ordered Sn0.05Ge0.05Si0.9 (Cm)
functional: BLYP
calculated band gap: 0.36 eV